Simulation summary

formula; symmetry; theory; remark; result
Cs₂BaW₂O₈; C2/c; r2SCAN; -; "electron self-trapping energy 1.22 eV; depth of the self-trapped electron's level 2.70 eV; depth of the level of an electron self-trapped on W 2.70 eV"
TlBiO₂; P2/c; r2SCAN+rVV10; no self-trapped carrier was found; electron self-trapping energy 0.00 eV
CsMoO₂(PO₄); Fddd; r2SCAN; -; "electron self-trapping energy 0.84 eV; depth of the self-trapped electron's level 1.79 eV; depth of the level of an electron self-trapped on Mo 1.79 eV"
Rb2Mo2O7; C2/c; r2SCAN; -; "electron self-trapping energy 0.72 eV; depth of the self-trapped electron's level 1.83 eV; depth of the level of an electron self-trapped on Mo 1.83 eV"